[r2SCAN+rVV10+SOC] tetragonal Hf5Te4 (I4/m), Sc_Hf (13-fold site), on 1 of 15 sublattice sites (remark: doubtful: it includes the strain energy of another functional's geometry): substitution energy E_sub = -0.6 eV
[PET-MAD-S 1.6 (machine-learned potential)] NbRuCu (I4mm), Ta substituting for Nb, 1 in 9: substitution energy E_sub = -0.2 eV
[HSE06] cubic InAgCa2 (Fm-3m), Hg_Ag, on 1 of 8 sublattice sites: substitution energy E_sub = -0.6 eV
[r2SCAN] tetragonal Cd2RbCsSb2 (P4mm), In_Cd, on 1 of 8 sublattice sites: substitution energy E_sub = 0.1 eV
[optB88-vdW] rhombohedral In2S (R-3m), Tl_In (3-fold site), on 1 of 16 sublattice sites (remark: doubtful: it includes the strain energy of another functional's geometry): substitution energy E_sub = 0.0 eV
[PET-OMat-S (machine-learned potential)] rhombohedral CrCsSe2 (R-3m), Cl_Se, on 1 of 14 sublattice sites: substitution energy E_sub = -0.7 eV
[r2SCAN+D3(BJ)-ATM] monoclinic Ga4As3Sb (Cm), Se_Sb (site 2 of 2), on 1 of 6 sublattice sites: substitution energy E_sub = -0.2 eV
[r2SCAN+D3(BJ)+SOC] Ca3Pt2Ga9 (C2/m), Mg substituting for Ca (16-fold site), 1 in 6 (remark: doubtful: it includes the strain energy of another functional's geometry): substitution energy E_sub = 1.9 eV